| Compound | Case | Functional | Remark | Log10 of the net rate per site in s⁻¹, ignoring competing reactions (150 °C) | Log10 of the net rate per site in s⁻¹, ignoring competing reactions (250 °C) | Log10 of the net rate per site in s⁻¹, ignoring competing reactions (350 °C) |
|---|---|---|---|---|---|---|
| a-SiO₂ (4.1 OH/nm²) | reaction O-H* + HfCl4 → O-HfCl3* + HCl at a full inhibitor layer of octylphosphonic acid (bound by OctPO3H2 + OH* → PC8H18O3* + H2O; 4.1 per nm²), less one molecule per cell,, in-plane cell area 1.45 nm², pressure of the gas 10 Pa | transition-state theory on r²SCAN+rVV10 | not checked against measurements; from a constrained structure, not a true saddle; one patch of a glass that a learned potential made; the reference layer relaxed to a lower form; the slab has a lower form; the top may be a constrained point on the way into the layer; with estimated vibrations | 2.0 | 1.5 | 1.2 |
| hydroxylated m-HfO₂(1̄11) (2.3 terminal OH/nm², 2.3 bridging OH/nm²) | reaction O-H* + Ru(EtCp)2 → O-Ru(EtCp)* + EtCpH (Ru(EtCp)2 = bis(ethylcyclopentadienyl)ruthenium) at a full inhibitor layer of (dimethylamino)trimethylsilane (bound by SiMe3(NMe2) + H* → SiC3H9* + C2H7N; 3.1 per nm²), less one molecule per cell,, in-plane cell area 1.31 nm², pressure of the gas 10 Pa | transition-state theory on rev-vdW-DF2//r²SCAN+rVV10 | not checked against measurements; the reference layer relaxed to a lower form; with estimated vibrations | -24.6 | -20.2 | -17.1 |